| Formula | Case | Method | Maximum harmonic vibrational wavenumber [cm^-1] |
|---|---|---|---|
| aqueous [Cr(NH3)3(H2O)3]³⁺ | octahedral, quartet | B3LYP-D4/C-PCM with no outer waters | 3786 |
| aqueous-phase [AuBr3(H2O)] | square planar, S = 0 | B3LYP-D4/C-PCM with no outer waters | 3739 |